DFT results

amorphous silicon calcium oxide (Si$_{0.68}$Ca$_{0.32}$O$_{1.68}$) | r2SCAN+rVV10 (remark: a learned potential made the glass) | density: 2.616 g/cm³ | Young's modulus: 66.9 GPa | mean coordination of the cations: 4.61 | mean bond length: 1.934 Å | formation energy: -3.12 eV/atom
amorphous Hf62Si20Al18 oxide | r2SCAN+rVV10 (remark: a learned potential made the glass) | density: 7.089 g/cm³ | Young's modulus: 133 GPa | mean coordination of the cations: 5.59 | mean bond length: 1.995 Å | formation energy: -3.47 eV/atom
amorphous Al67Si16Ba12Sr5 oxide | r2SCAN+rVV10 (remark: a learned potential made the glass) | density: 3.399 g/cm³ | Young's modulus: 96.7 GPa | mean coordination of the cations: 4.81 | mean bond length: 2.027 Å | formation energy: -3.22 eV/atom
amorphous Al57Hf43 oxynitride with 12% N | r2SCAN+rVV10 (remark: a learned potential made the glass) | density: 6.424 g/cm³ | Young's modulus: 161 GPa | mean coordination of the cations: 5.19 | mean bond length: 1.973 Å | formation energy: -3.18 eV/atom
amorphous Fe59B24Ta11Zr6 | r2SCAN meta-GGA (remark: a learned potential made the glass) | density: 8.777 g/cm³ | mean coordination: 11.9 | mean bond length: 2.535 Å | formation energy: -0.0383 eV/atom
amorphous Al38Zn34Sn28 oxide | r2SCAN+rVV10 (remark: a learned potential made the glass) | density: 5.122 g/cm³ | Young's modulus: 131 GPa | mean coordination of the cations: 4.87 | mean bond length: 1.951 Å | formation energy: -2.26 eV/atom
amorphous Ta79Sr21 oxide | r2SCAN+rVV10 (remark: a learned potential made the glass) | density: 7.197 g/cm³ | Young's modulus: 79.2 GPa | mean coordination of the cations: 6.08 | mean bond length: 2.134 Å | formation energy: -3.13 eV/atom
amorphous Se-As-Te (37 at.% As and 24 at.% Te, balance Se) | r2SCAN+rVV10 (remark: a learned potential made the glass) | density: 4.857 g/cm³ | Young's modulus: 17.5 GPa | mean coordination: 2.40 | mean bond length: 2.519 Å | formation energy: 0.0198 eV/atom
amorphous zirconium titanium tungsten oxide (Zr$_{0.57}$Ti$_{0.23}$W$_{0.2}$O$_{2.2}$) | r2SCAN+rVV10 (remark: a learned potential made the glass) | density: 5.527 g/cm³ | Young's modulus: 106 GPa | mean coordination of the cations: 6.04 | mean bond length: 2.041 Å | formation energy: -3.23 eV/atom
amorphous Fe-B (26 at.% B, balance Fe) | r2SCAN meta-GGA (remark: a learned potential made the glass) | density: 7.238 g/cm³ | mean coordination: 12.1 | mean bond length: 2.435 Å | formation energy: -0.0106 eV/atom
amorphous La-Al-O (cation ratio La:Al = 56:44) | r2SCAN+rVV10 (remark: a learned potential made the glass) | density: 5.133 g/cm³ | Young's modulus: 86.7 GPa | mean coordination of the cations: 5.60 | mean bond length: 2.254 Å | formation energy: -3.52 eV/atom
amorphous IGTO (In:Sn:Ga = 73:16:11) | r2SCAN+rVV10 (remark: a learned potential made the glass) | density: 6.768 g/cm³ | Young's modulus: 118 GPa | mean coordination of the cations: 5.66 | mean bond length: 2.127 Å | formation energy: -1.80 eV/atom
amorphous zinc indium germanium oxide (Zn$_{0.7}$In$_{0.22}$Ge$_{0.08}$O$_{1.19}$) | r2SCAN+rVV10 (remark: a learned potential made the glass) | density: 5.821 g/cm³ | Young's modulus: 93.7 GPa | mean coordination of the cations: 4.50 | mean bond length: 2.017 Å | formation energy: -1.62 eV/atom
amorphous W-Mo (36 at.% Mo, balance W) | r2SCAN meta-GGA (remark: a learned potential made the glass) | density: 15.45 g/cm³ | mean coordination: 12.9 | mean bond length: 2.889 Å | formation energy: 0.407 eV/atom
amorphous zinc tungsten indium oxide (Zn$_{0.8}$W$_{0.14}$In$_{0.06}$O$_{1.31}$) | r2SCAN+rVV10 (remark: a learned potential made the glass) | density: 6.186 g/cm³ | Young's modulus: 82.6 GPa | mean coordination of the cations: 4.50 | mean bond length: 1.981 Å | formation energy: -1.74 eV/atom
amorphous SiTiON (34.4 at.% Si, 3 at.% Ti, 38.2 at.% O and 24.4 at.% N) | a learned potential | density: 2.669 g/cm³ | number density: 77.94 atoms/nm³ | mean coordination of the cations: 4.055
amorphous Al64Si36 oxide | r2SCAN+rVV10 (remark: a learned potential made the glass) | density: 2.817 g/cm³ | Young's modulus: 112 GPa | mean coordination of the cations: 4.30 | mean bond length: 1.741 Å | formation energy: -3.09 eV/atom
amorphous As-Se-Sb-Si (30 at.% Se, 17 at.% Sb and 9 at.% Si, balance As) | r2SCAN+rVV10 (remark: a learned potential made the glass) | density: 4.741 g/cm³ | Young's modulus: 25.0 GPa | mean coordination: 2.82 | mean bond length: 2.511 Å | formation energy: -0.0523 eV/atom
amorphous Hf-Zr-Ti-O (cation ratio Hf:Zr:Ti = 68:21:11) | r2SCAN+rVV10 (remark: a learned potential made the glass) | density: 8.014 g/cm³ | Young's modulus: 135 GPa | mean coordination of the cations: 6.32 | mean bond length: 2.094 Å | formation energy: -3.66 eV/atom
amorphous Te-Ge (43 at.% Ge, balance Te) | r2SCAN+rVV10 (remark: a learned potential made the glass) | density: 5.480 g/cm³ | Young's modulus: 26.7 GPa | mean coordination: 2.89 | mean bond length: 2.710 Å | formation energy: 0.0610 eV/atom
amorphous ZTO (Zn:Sn = 70:30) | r2SCAN+rVV10 (remark: a learned potential made the glass) | density: 6.049 g/cm³ | Young's modulus: 108 GPa | mean coordination of the cations: 4.76 | mean bond length: 2.022 Å | formation energy: -1.64 eV/atom
amorphous B-Co-Fe (34 at.% Co and 32 at.% Fe, balance B) | r2SCAN meta-GGA (remark: a learned potential made the glass) | density: 7.490 g/cm³ | mean coordination: 11.9 | mean bond length: 2.356 Å | formation energy: -0.0391 eV/atom
amorphous Si52Y39Al9 oxide | r2SCAN+rVV10 (remark: a learned potential made the glass) | density: 3.624 g/cm³ | Young's modulus: 88.1 GPa | mean coordination of the cations: 5.05 | mean bond length: 2.000 Å | formation energy: -3.34 eV/atom
amorphous Co-Zr-Ni (11 at.% Zr and 10 at.% Ni, balance Co) | r2SCAN meta-GGA (remark: a learned potential made the glass) | density: 8.582 g/cm³ | mean coordination: 12.5 | mean bond length: 2.582 Å | formation energy: -0.000779 eV/atom
amorphous Hf50Nb38Ta12 oxide | r2SCAN+rVV10 (remark: a learned potential made the glass) | density: 7.011 g/cm³ | Young's modulus: 104 GPa | mean coordination of the cations: 5.99 | mean bond length: 2.037 Å | formation energy: -3.28 eV/atom
amorphous aluminum zinc boron oxide (Al$_{0.5}$Zn$_{0.39}$B$_{0.11}$O$_{1.305}$) | r2SCAN+rVV10 (remark: a learned potential made the glass) | density: 3.805 g/cm³ | Young's modulus: 109 GPa | mean coordination of the cations: 4.13 | mean bond length: 1.829 Å | formation energy: -2.57 eV/atom
amorphous silicon boron strontium oxide (Si$_{0.7}$B$_{0.24}$Sr$_{0.06}$O$_{1.82}$) | r2SCAN+rVV10 (remark: a learned potential made the glass) | density: 2.220 g/cm³ | Young's modulus: 48.8 GPa | mean coordination of the cations: 3.91 | mean bond length: 1.679 Å | formation energy: -2.88 eV/atom
amorphous HfLaON (23.9 at.% Hf, 16.6 at.% La, 32.7 at.% O and 26.7 at.% N) | r2SCAN+rVV10 (remark: a learned potential made the glass) | density: 8.094 g/cm³ | Young's modulus: 107 GPa | mean coordination of the cations: 5.84 | mean bond length: 2.294 Å | formation energy: -2.77 eV/atom
amorphous tantalum lead silicon oxide (Ta$_{0.6}$Pb$_{0.33}$Si$_{0.07}$O$_{1.97}$) | r2SCAN+rVV10 (remark: a learned potential made the glass) | density: 7.319 g/cm³ | Young's modulus: 53.1 GPa | mean coordination of the cations: 5.37 | mean bond length: 2.120 Å | formation energy: -2.66 eV/atom
amorphous Te-Se-Si-Ge (28 at.% Se, 26 at.% Si and 9 at.% Ge, balance Te) | r2SCAN+rVV10 (remark: a learned potential made the glass) | density: 4.140 g/cm³ | Young's modulus: 16.5 GPa | mean coordination: 2.69 | mean bond length: 2.461 Å | formation energy: -0.139 eV/atom
amorphous silicon potassium oxide (Si$_{0.72}$K$_{0.28}$O$_{1.58}$) | r2SCAN+rVV10 (remark: a learned potential made the glass) | density: 2.293 g/cm³ | Young's modulus: 44.1 GPa | mean coordination of the cations: 4.83 | mean bond length: 2.146 Å | formation energy: -2.85 eV/atom
amorphous ZTO (Sn:Zn = 50:50) | r2SCAN+rVV10 (remark: a learned potential made the glass) | density: 6.258 g/cm³ | Young's modulus: 122 GPa | mean coordination of the cations: 5.19 | mean bond length: 2.044 Å | formation energy: -1.70 eV/atom